Q: What does GGA-PBEsol give for the neutral La vacancy (V_{La}) in Li2LaBiSe4 [P2/m] (32-atom host supercell, chemical potentials taken from the elemental phases)?
A: The defect formation enthalpy ΔH_f is 7.9 eV.

Task: estimate the HSE result for the neutral Au vacancy (V_{Au}) in Ti2MoAu [Fm-3m] (32-atom host supercell, chemical potentials taken from the elemental phases) (remark: doubtful: it includes the strain energy of another functional's geometry).
Answer: defect formation enthalpy ΔH_f 2.5 eV

Q: What does N12 give for the neutral Pt vacancy (V_{Pt}) in Zr2PtGa3 [P63/mmc] (36-atom host supercell, chemical potentials taken from the elemental phases) (remark: doubtful: it includes the strain energy of another functional's geometry)?
A: The defect formation enthalpy ΔH_f is 3.3 eV.

Q: What does r²SCAN give for neutral antisite Ag on the K sublattice (Ag_{K}) in K2AgCoH6 [P-3m1] (30-atom host supercell, chemical potentials taken from the elemental phases)?
A: The defect formation enthalpy ΔH_f is 2.2 eV.

Q: What does SCAN+rVV10 give for neutral interstitial Al (Al_{i}) in BaAuAl6 [P4/mmm] (32-atom host supercell, chemical potentials taken from the elemental phases) (remark: doubtful: it includes the strain energy of another functional's geometry)?
A: The defect formation enthalpy ΔH_f is 1.1 eV.

Task: estimate the GGA-PBEsol result for the neutral Sr vacancy (V_{Sr}) in Sr2PtH6 [Cmce] (36-atom host supercell, chemical potentials taken from the elemental phases) (remark: doubtful: it relaxed to a cell whose proportions differ from the given one's by over 8%).
Answer: defect formation enthalpy ΔH_f 6.3 eV

Q: What does GGA-PBEsol give for the neutral Y vacancy (V_{Y}) (14-fold site) in Y6NiSn2 [P-62m] (27-atom host supercell, chemical potentials taken from the elemental phases)?
A: The defect formation enthalpy ΔH_f is 2.0 eV.

Q: What does r2SCAN+rVV10 give for neutral antisite Nb on the Zr sublattice (Nb_{Zr}) (site 4 of 4) in Zr4TiNbN6 [P3m1] (48-atom host supercell, chemical potentials taken from the elemental phases) (remark: doubtful: it includes the strain energy of another functional's geometry)?
A: The defect formation enthalpy ΔH_f is 1.4 eV.

Q: What does PET-OMat-S (machine-learned potential) give for the neutral Pd vacancy (V_{Pd}) (12-fold site) in Pd7BiAs2 [Fmmm] (30-atom host supercell, chemical potentials taken from the elemental phases) (remark: doubtful)?
A: The defect formation enthalpy ΔH_f is 0.7 eV.

Task: estimate the GGA-PBEsol result for the neutral Zn vacancy (V_{Zn}) in Pd2ZnIn [Fm-3m] (32-atom host supercell, chemical potentials taken from the elemental phases).
Answer: defect formation enthalpy ΔH_f 1.4 eV

Q: What does r²SCAN give for neutral interstitial In (In_{i}) in ordered Hf2In0.5Ga0.5 [P4/mcc] (24-atom host supercell, chemical potentials taken from the elemental phases)?
A: The defect formation enthalpy ΔH_f is 3.3 eV.

Q: What does r²SCAN give for the neutral Si vacancy (V_{Si}) in USiS [P4/nmm] (24-atom host supercell, chemical potentials taken from the elemental phases) (remark: doubtful: it includes the strain energy of another functional's geometry)?
A: The defect formation enthalpy ΔH_f is 1.6 eV.